BaSrCa<sub>2</sub>S<sub>8</sub> in P2 by r²SCAN+rVV10 -> calculated band gap 2.0 eV
Mo<sub>2</sub>Pt<sub>2</sub>Se<sub>7</sub>Te in P3m1 by PBEsol+DMFT -> calculated band gap 0.0 eV
BeZnCd<sub>2</sub>Se<sub>4</sub> in P-42m by MN15-L -> calculated band gap 1.9 eV
Ca<sub>2</sub>CuIn in P4/mmm, fixed Ca<sub>2</sub>AgIn cell by HSE06 -> calculated band gap 0.0 eV
Zn<sub>3</sub>CdO<sub>2</sub>S<sub>2</sub> in C2, +1% equibiaxial strain in (001) by evGW@r²SCAN -> calculated band gap 2.6 eV
VSn<sub>2</sub>S<sub>5</sub>Se in P3m1 by HSE06+D3(BJ) (remark: doubtful) -> calculated band gap 0.4 eV
orthorhombic beryllium silicon nitride, +0.8% equibiaxial strain in (001) by GW (G₀W₀@r²SCAN) -> calculated band gap 7.0 eV
ZrS2 in R-3m, -3% biaxial strain in the (0001) plane by rev-vdW-DF2 -> calculated band gap 0.4 eV [experiment: unstrained ZrS2 (P-3m1): band gap = 1.7 eV]
CuAu-ordered In<sub>0.5</sub>Ga<sub>0.5</sub>P in P-4m2, uniaxial strain ∥ [001]: -0.5% by r2SCAN -> calculated band gap 1.4 eV [experiment: unstrained In0.5Ga0.5P (alloy, F-43m): band gap = 1.85 eV (direct)]
PtSnSeS<sub>2</sub> in C2/m, -1.5% equibiaxial strain in (010) by HSE06 -> calculated band gap 2.0 eV
In2AlNAs2 in P3m1, on the lattice of In2AlNSb2 by MS0 -> calculated band gap 0.0 eV
Al2S3 in C2/m, -2% biaxial strain in the (001) plane by DD-RSH-CAM -> calculated band gap 4.1 eV [experiment: unstrained Al2S3 (α, P61): band gap = 4.1 eV (300 K)]
TiWInC in P63mc by WC -> calculated band gap 0.0 eV
TaNb3Au in Cmmm by HSE06 -> calculated band gap 0.0 eV
As1 Br5 Sn4 in C2/m, monoclinic by r2SCAN -> calculated band gap 0.6 eV
zincblende beryllium monosulfide, +1% equibiaxial strain in (111) by DD-r²SCANH -> calculated band gap 4.7 eV [experiment: unstrained BeS (F-43m): band gap = 5.5 eV]